Simulation summary

With r²SCAN+rVV10, we obtain for CHB (P4/nmm) a magnetic moment per atom of 0.0 Bohr magnetons per atom.
With r²SCAN+rVV10, we obtain for MgGaSiAs3 (Cc) a bulk modulus K of 69 GPa.
With r²SCAN+rVV10, we obtain for RbCuSe (P$\bar{6}$m2) a bulk modulus K of 41 GPa.
Calculations on NaBaHgBi (F-43m) (temperature: 300, bands: hse06, carriers: holes, doping: 19) with AMSET without the carriers' screening of phonons (r²SCAN's bands fitted to HSE06's, with spin-orbit coupling) yield a hole POP scattering rate at room temperature (undoped crystal) of 42.1 per ps and a p-type Seebeck coefficient S (10¹⁹ cm⁻³, 300 K, AMSET) of 364 uV/K.